bare Pnma-NiSi(010) (shortest cell edge along b), Cl atom (bonded to Mo) of intact adsorbed MoCl5, surface coverage 0.89 nm⁻² / PBEsol ΔSCF on r²SCAN+rVV10 geometries (remark: its lab check passed, but had no case like this; the thin slab distorts; the surface is metastable, as it has a lower form; partly dissociated, with a bond stretched by over 18%; at best metastable, as a reacted form is lower; a charge-transfer final state, so the main line may lie higher) / binding energy Eb of the chlorine 2p3/2 level with respect to the Fermi energy after calibration to one experimental line: 197.65 eV
amorphous indium zinc oxide with an atomic In:Zn ratio of 5:1, O atom (bonded to 4 In; 3.10 Å from the defect) at interstitial H (charge +1; as a hydroxyl; nearest metals Zn at 2.2 Å, In at 2.5 Å, In at 2.5 Å, Zn at 2.7 Å and In at 2.8 Å) / LAK on r²SCAN geometries (remark: such values missed their lab check; a learned potential made the glass) / C_Q (e²qQ/h) of ¹⁷O: 1.72 MHz
amorphous Ga-Zn oxide (Ga:Zn = 1:5), Zn atom (bonded to 3 O; 3.78 Å from the defect) at interstitial H (charge +1; as a hydroxyl; nearest metals Zn at 2.4 Å, Zn at 2.6 Å, Zn at 2.6 Å, Zn at 3.0 Å and Ga at 3.0 Å) / HSE06 on r²SCAN geometries (remark: such values missed their lab check; a learned potential made the glass) / ⁶⁷Zn quadrupolar coupling constant C_Q: 47.5 MHz
amorphous In-Ga-Zn oxide (In:Ga:Zn = 3:1:2), O atom (bonded to 4 Zn at 1.91 to 2.21 Å), defect-free, quenched sample 1 / r²SCAN with semicore states (remark: such values missed their lab check; a learned potential made the glass; the sign means little, as η is near 1) / C_Q (e²qQ/h) of ¹⁷O: 2.22 MHz
hydroxylated anatase TiO₂(001) slab with 4.7 terminally bound OH per nm² of surface, O atom (in C6H15O3Ti; bonded to H and Ti; accepting an H bond from O, donating an H bond to O) of the adsorbed product of the step O-Ti(OiPr)3* + H2O → O-Ti(OH)(OiPr)2* + iPrOH (earlier: Ti(OiPr)4 binds at O-H and loses OiPr as iPrOH), surface coverage 0.78 nm⁻² / r²SCAN on r²SCAN+rVV10 geometries (remark: the real surface's full reconstruction is left out; the product may have lower forms) / O Bader charge (ground state): -1.22 e / final-state Bader charge of O, including the core-hole charge: -0.76 e / Bader electron gain ΔN of the adsorbate in response to core ionization (overestimates the transferred charge): 0.24
amorphous In-Zn oxide (In:Zn = 1:3), O atom (neighbours In at 2.11 Å (which has 5 O), In at 2.16 Å (6 O), In at 2.23 Å (6 O), Zn at 2.26 Å (4 O), Zn at 2.34 Å (5 O); 2.33 Å from the defect) at interstitial H (charge -1; as H on metal; nearest metals Zn at 1.7 Å, Zn at 1.7 Å, In at 2.6 Å, Zn at 2.8 Å and Zn at 3.0 Å) / DFT (r2SCAN) (remark: such values missed their lab check; a learned potential made the glass; usually not the lowest form at this charge; includes a lasting rearrangement of the glass) / C_Q (e²qQ/h) of ¹⁷O: -1.68 MHz / electric-field-gradient (EFG) asymmetry η: 0.58
appearance of I⁺ from gaseous RuOI₂ under electron impact (co-products: RuOI + 2 e⁻) / B2GP-PLYP-D3(BJ)//ωB97X-D3(BJ) (remark: not checked against measurements; includes a large, rough spin-orbit shift; a ground state's spin is unsure) / thermodynamic threshold (T = 0 K): 13.10 eV
Si2N2O in Cmc21, N on O's site, charge +1, spin 1, about Cs symmetry / hybrid DFT (HSE06) (remark: HSE06, which gave the structure, may spread the hole too far) / combined contribution of all nitrogen atoms to the net spin magnetisation: 1.99 electrons / combined contribution of all oxygen atoms to the net spin magnetisation: 0.03 electrons / combined contribution of all silicon atoms to the net spin magnetisation: -0.02 electrons
wurtzite GaN in No. 186, hydrogen–phosphorus complex (Hᵢ–P_N), in the q = -1 charge state / DFT (r2SCAN) / average partial charge from Bader analysis of 3 nitrogen atoms 3.7 Å away from the defect center: -1.60 e / Bader partial charge q on one gallium atom lying 4.4 Å from the defect center: 1.61 e
the reaction RuO(cymene)* → Ru(cymene)* + O* on Ru(10-15), cymene: p-cymene / harmonic transition-state theory on r²SCAN+rVV10//rev-vdW-DF2 (remark: the same calculation in rev-vdW-DF2 missed its lab check on barriers; a bond is so stretched that an adsorbate may be little more than its pieces; the barrier may be far too high, as the path may not begin at the reactant's lowest pose) / log10 kf(200 °C) in s⁻¹: 7.0 / log10 kf(300 °C) in s⁻¹: 8.1 / log10 kf(400 °C) in s⁻¹: 8.9
a-HfO₂ surface, F surface density 6.7 nm⁻², reaction Hf* + 4 F* + 4 SiH4(g) → Hf vacancy + HfH4(g) + 4 SiH3F(g) at a top Hf atom (originally bonded to 5 F and 1 O), 1.19 nm² slab cell / RPBE//r²SCAN+rVV10 (remark: r2SCAN+rVV10 missed its lab check on which materials etch; one patch of a glass that a learned potential made; the surface is metastable, as it has a lower form) / overall ΔE per removed atom: 6.56 eV
the reaction SiH4* → SiH3* + H* on Mo(110) precovered with 2.9 (CH3)3CN per nm², 1.75 nm² cell / r²SCAN+rVV10//rev-vdW-DF2 (remark: the same calculation in rev-vdW-DF2 missed its lab check on clean surfaces' barriers; the clean surface's cell may differ in width; the clean surface's value is doubtful) / transition-state energy relative to that on the clean surface, both referenced to the gas phase: 0.29 eV
non-crystalline InGaZnO₄ formed by cooling at 270 kelvin per picosecond, Zn atom (neighbours O at 1.97, 1.99, 2.08, 2.11 and 2.27 Å; H at 1.83 Å; nearest metal Zn at 3.12 Å; 1.83 Å from the defect) at interstitial H (charge 0; as H on metal; nearest metals Zn at 1.8 Å, Ga at 2.0 Å, Zn at 2.7 Å, In at 3.1 Å and Ga at 3.1 Å) / LAK on r²SCAN geometries (remark: a learned potential made the glass; the structure isn't a minimum in HSE06; the isotropic part lacks core polarization; this form is never the stable one in HSE06) / a_iso(⁶⁷Zn): -51.4 MHz / smallest-magnitude principal component of the zinc-67 hyperfine interaction: -37.9 MHz / principal ⁶⁷Zn hyperfine coupling constant of intermediate magnitude: -50.3 MHz / zinc-67 principal hyperfine parameter A of largest magnitude: -66.0 MHz
amorphous In-Ga-Zn-O (In:Ga:Zn = 3:2:1), O atom (bonded to 2 In and 2 Ga; 3.22 Å from the defect) at an O vacancy (charge 0; the missing O was bonded to 2 In and 1 Ga; nearest metals In at 1.8 Å, In at 2.3 Å, Ga at 2.6 Å, Ga at 3.0 Å and Ga at 3.3 Å) / DFT (r2SCAN) (remark: such values missed their lab check; a learned potential made the glass; it may ionize in a larger cell) / C_Q (e²qQ/h) of ¹⁷O: -2.68 MHz / electric-field-gradient (EFG) asymmetry η: 0.77
pre-reaction complex of the gas-phase silylation AlF₃ + SiH₂Cl₂ → Al(SiHCl₂)F₂ + HF, calculated as a singlet / r²SCAN-D4//ωB97X-D3(BJ) (remark: not checked against measurements) / 298 K enthalpy referenced to the isolated reactants: -61.3 kJ mol⁻¹
a 5-layer stack of MoS2 in AbA BaB AcA CaC AcA stacking, sites lettered from the bottom, anions in capitals / optB86b-vdW (remark: not checked against measurements) / calculated band gap Eg: 1.0 eV
quartz (SiO₂) in No. 154, sulfur–aluminum complex (S_O–Al_Si), charge +1, atom: Al with 4 O at 1.68 to 1.96 Å, part of the defect / r²SCAN ΔSCF (remark: such values missed their lab check, which had only other elements) / Al 2p core-level binding energy shift relative to substitutional Al on the Si site in charge state -1: 3.80 eV / initial-state term of ΔEB(Al 2p) (reference: Al on the Si site, defect charge -1): 3.96 eV / final-state component of the Al 2p CLS (vs. Al_Si with q = -1): -0.16 eV
polar orthorhombic (Pca21) Hf₀.₅Zr₀.₅O₂ with Sc on 6.25% of the cation sites and compensating vacancies on 1.56% of the O sites, (001) film with εxx = εyy = 0% in the film plane, one Hf₁₅Zr₁₅Sc₂O₆₃ SQS supercell, homogeneous reversal via space group Pbcm, O atoms traversing the cation planes / HSE06 on r²SCAN+rVV10 geometries (remark: not checked against measurements) / transition-state energy for polarization switching, relative to the initial polar state: 179.6 meV per formula unit
dissociation of adsorbed O₂ into 2 adsorbed O atoms on Al/Ir-terminated IrAl(110) / rev-vdW-DF2 (remark: this method missed its lab check; it probably has a faster way to split; the saddle is mainly another motion than the bond's breaking) / activation barrier relative to the adsorbed reactant: 0.07 eV / transition-state energy relative to the gas-phase reactant: -1.22 eV
C₂H₄/γ-TiAl(110) (Al-terminated) / optB88-vdW//rev-vdW-DF2 (remark: the same calculation in rev-vdW-DF2 missed its lab check) / adsorption energy E_ads (negative = bound): -0.23 eV / formation energy ΔEf with respect to gaseous CH₄ and H₂: 2.09 eV
short-circuited TiN(111)/Ga₀.₆₇Sc₀.₃₃N(0001)/TiN(111) capacitor with a wurtzite film and Ti-terminated electrodes, 8 cation monolayers, zigzag-chain minority-cation order, rs-TiN epitaxially strained to the film, single-domain state / PBEsol on r²SCAN+rVV10 geometries (remark: not checked against measurements; an interface reacted) / electric field in the film perpendicular to the interfaces (positive in the polarisation direction): -3.8 MV/cm
amorphous In-Ga-Zn-O (In:Ga:Zn = 1:3:6), O atom (of a hydroxyl; neighbours Zn at 2.02 Å (which has 5 O), Zn at 2.08 Å (4 O), In at 2.41 Å (3 O); H at 0.976 Å; 0.98 Å from the defect) at interstitial H (charge -1; as a hydroxyl; nearest metals Zn at 2.4 Å, Zn at 2.4 Å, In at 2.6 Å, Zn at 2.7 Å and Zn at 2.7 Å) / HSE06 on r²SCAN geometries (remark: such values missed their lab check; a learned potential made the glass; metals trap two of the electrons, and in HSE06 such forms are almost never as stable as charge +1) / C_Q (e²qQ/h) of ¹⁷O: -5.99 MHz / electric-field-gradient (EFG) asymmetry η: 0.27
gaseous IrS2, name: iridium disulfide / r²SCAN-D4//ωB97X-D3(BJ) (remark: not checked against measurements; lacks the spin-orbit correction) / vertical EA: 2.59 eV
polar orthorhombic (Pca21) HfO₂ with Yb on 6.25% of the cation sites and compensating vacancies on 1.56% of the O sites, 0 GPa, Hf₃₀Yb₂O₆₃ quasirandom supercell, single configuration, single domain, 1-axis on the long axis, 3-axis on the polarization vector as defined from cubic fluorite / hybrid DFT (HSE06) (remark: not checked against measurements) / elastic constant C44: 92 GPa / elastic constant C55: 81 GPa / elastic constant C66: 121 GPa
second intermediate in the aqueous cleavage of the Si-H bond of Si(OH)2F-H by F⁻, 3 further explicit waters, etchant at 1 mol/L, associative path; at this point: with the bond broken and a new group on the center / ωB97M-V/SMD//B3LYP-D4 / charge of the central Si in Knizia's intrinsic atomic orbital scheme: 2.05 e / IAO partial charge of the leaving hydrogen atom: -0.53 e
the aqueous cleavage of the Si-H bond of Si(OSiH3)3-H (a cluster model of silicon's native oxide) by H3PO4, 3 further explicit waters, etchant at 1 mol/L, associative path / r²SCAN-D4/SMD//B3LYP-D4 (remark: this method missed its lab check; in ωB97M-V/SMD it lies below a neighboring minimum, so is no barrier from that side) / first transition-state free energy with respect to infinitely separated reactants (silicon–oxygen bond formation and hydrogen transfer, 25 °C): 55.7 kJ mol⁻¹
gas-phase dissociative electron attachment e⁻ + Ta(tBu)Cl4 → Ta(tBu)Cl3⁻ (rearranged) + Cl / r²SCAN-D4//ωB97X-D3(BJ) (remark: not checked against measurements) / thermodynamic threshold (T = 0 K): 2.49 eV
CH2CHCCH2 adsorbed on Ir(111) / r²SCAN+rVV10//rev-vdW-DF2 (remark: the same calculation in rev-vdW-DF2 missed its lab check) / formation energy ΔEf with respect to gaseous CH₄ and H₂: 2.71 eV
dissociation of MnOCl into MnCl and O in the gas phase / PBE0-D3(BJ)//ωB97X-D3(BJ) (remark: not checked against measurements) / bond dissociation energy (BDE) at 0 K: 3.94 eV
CO⁺ + MoH(CO) + 2e⁻ fragmentation channel of gas-phase MoH(CO)₂ under electron impact / B2GP-PLYP-D3(BJ)//ωB97X-D3(BJ) (remark: not checked against measurements) / thermodynamic threshold (T = 0 K): 16.10 eV
an isolated pair of neutral O and Ir atoms, lowest electronic state found, relative to the separate atoms / scalar-relativistic PBE0 (remark: not checked against measurements; lacks spin-orbit coupling, which matters here) / interaction potential at an internuclear distance of 0.8 Å: 150.2 eV / interaction potential at an internuclear distance of 0.9 Å: 84.15 eV / interaction potential at an internuclear distance of 1 Å: 46.38 eV / interaction potential at an internuclear distance of 1.1 Å: 23.97 eV / interaction potential at an internuclear distance of 1.2 Å: 10.53 eV / interaction potential at an internuclear distance of 1.3 Å: 2.675 eV
amorphous Al2O3 with 7.2 OH per nm², O atom (bonded to H and C; donating an H bond to O) of intact adsorbed acetic acid, coverage 0.90 per nm² / PBEsol ΔSCF on r²SCAN+rVV10 geometries (remark: one small patch, and a learned potential made the glass; the surface is metastable, as it has a lower form) / O 1s core-level binding energy (CLBE, from the surface's pre-adsorption vacuum level, aligned to one measured peak): 539.05 eV / O 1s BE shift from the substrate signal: 3.00 eV